Simulation summary

p(2×2) asymmetric-dimer reconstruction of clean Ge(100), Cl atom (bonded to Ge of the surface) of the adsorbed product of the step HfCl4 → HfCl3* + Cl*, adsorption density 0.78 nm⁻² by r2SCAN+rVV10 (remark: the product may have lower forms) => r(Cl_ads–Ge_surf) 2.20 angstrom, vertical offset Δz from the highest non-H atom of the pre-adsorption surface 1.5 angstrom
p(2×2) asymmetric-dimer reconstruction of clean Si(100), Cl atom (in Cl2Ge; bonded to Ge, and to Si of the surface; one of 2 alike) of reacted GeCl4 (split into Cl2Ge (on Si) and 2 × Cl (on Si)), adsorption density 0.85 nm⁻² by r2SCAN+rVV10 (remark: other products may be lower) => length of the Cl–Ge bond 2.47 angstrom, r(Cl_ads–Si_surf) 2.31 angstrom, vertical offset Δz from the highest non-H atom of the pre-adsorption surface 1.7 angstrom